HgTl₂SiSe₄(001) surface (space group I4̄2m, no. 121), film 13.4 angstroms in thickness
functional: WC
calculated E_g: 0.00 eV

NiSrGeN (space group P4/nmm, no. 129)
functional: HSE06
calculated E_g: 0.00 eV

Zn₂SrCs₂S₄(010) surface (space group C2/m, no. 12), film 8.1 angstroms in thickness
functional: r2SCAN
calculated E_g: 2.17 eV

V7Co (space group I4/mmm), (100) surface, 6.2 Å film
functional: HSE06
calculated E_g: 0.00 eV

LaAg2Zn2 (space group I4/mmm), (100) surface, 4.3 Å film
functional: HSE06
calculated E_g: 0.00 eV

CsVCl6 (space group F-43m), (110) surface, 7.1 Å film
functional: HISS
calculated E_g: 2.69 eV

NiAgS₂(112̄0) surface (space group P6₃/mmc, no. 194), film 5.0 angstroms in thickness
functional: HSE06
calculated E_g: 0.00 eV

Cs2IrFCl5 (space group I4mm), (100) surface, 10.7 Å film
functional: r²SCAN+D3(BJ)
remark: doubtful: the gap is so narrow that the bands may be crossed or inverted
calculated E_g: 0.12 eV